Simulation summary

Q: What does PBEsol give for hexagonal Laves phase ZrOs₂ ((0001)-plane biaxial strain: +2.4%)?
A: The DOS near EF (about ±0.4 eV) is 0.942 states/eV per atom, the E_strained − E_unstrained is 24.99 meV atom⁻¹ and the ⟨σ∥⟩ (tension positive) is 9.322 GPa.

Q: What does PBEsol give for HfZr₂Ti₃N₆ in Cm, monoclinic ((001)-plane biaxial strain: -1.5%)?
A: The DOS near EF (about ±0.4 eV) is 0.348 states/eV per atom, the E_strained − E_unstrained is 9.600 meV atom⁻¹ and the ⟨σ∥⟩ (tension positive) is -9.870 GPa.

Q: What does PBE give for WS3 in P6/mmm (at 4 GPa)?
A: The DOS near EF (about ±0.4 eV) is 0.517 states/eV per atom.

Q: What does PBE+D3(BJ) give for Al₃B₃N₅P in Amm2, orthorhombic?
A: The DOS near EF (about ±0.4 eV) is 0.104 states/eV per atom.

Task: estimate the LDA result for Ni2AgIn in P-6m2 (-1.5% biaxial strain in the (0001) plane).
Answer: DOS near EF (about ±0.4 eV) 0.737 states/eV per atom

Task: estimate the PBE result for KMnH3 in Pm-3m (no spin) (remark: doubtful).
Answer: DOS near EF (about ±0.4 eV) 1.129 states/eV per atom

Q: What does GFN1-xTB (tight binding) give for TaW₃Se₈ in Pmm2, orthorhombic ((010)-plane biaxial strain: -1.5%)?
A: The DOS near EF (about ±0.4 eV) is 0.304 states/eV per atom, the E_strained − E_unstrained is 5.292 meV atom⁻¹ and the ⟨σ∥⟩ (tension positive) is -3.061 GPa.

Task: estimate the PBEsol result for Zn₃Ru₂ in P4₁32, cubic.
Answer: DOS near EF (about ±0.4 eV) 0.472 states/eV per atom

Task: estimate the r2SCAN result for V₄GaSe₈ in F4̄3m, cubic (same cell size and shape as V₄GaS₈).
Answer: DOS near EF (about ±0.4 eV) 0.638 states/eV per atom

Q: What does r2SCAN give for MnFe4Pd11 in Cm?
A: The DOS near EF (about ±0.4 eV) is 0.616 states/eV per atom, the spin polarization near EF is -46.44 % and the highest spin moment of any atom is 4.019 Bohr magnetons.

Task: estimate the optB86b-vdW result for LuMn₄Al₈ in I4/mmm, tetragonal.
Answer: DOS near EF (about ±0.4 eV) 0.662 states/eV per atom

Task: estimate the PBE result for PtNi₃Si₄ in Pm, monoclinic ((001)-plane biaxial strain: -1.6%).
Answer: DOS near EF (about ±0.4 eV) 0.292 states/eV per atom

Q: What does r2SCAN+rVV10 give for AgRu in Pmmn, orthorhombic?
A: The DOS near EF (about ±0.4 eV) is 0.920 states/eV per atom and the energy per atom referenced to the P6̄m2 atomic arrangement is -109.8 meV atom⁻¹.

Q: What does rSCAN give for CrFePtNi in Pmm2, orthorhombic?
A: The DOS near EF (about ±0.4 eV) is 0.782 states/eV per atom and the highest spin moment of any atom is 3.125 Bohr magnetons.

Task: estimate the PBE result for TaNbCo₃Ga in P6̄m2, hexagonal (uniaxial [0001] strain of -2.4%).
Answer: DOS near EF (about ±0.4 eV) 1.232 states/eV per atom, E_strained − E_unstrained 6.868 meV atom⁻¹ and uniaxial stress σ (positive in tension) -6.848 GPa

Q: What does PBEsol give for LiAlNi₄Se₈ in F4̄3m, cubic?
A: The DOS near EF (about ±0.4 eV) is 0.607 states/eV per atom.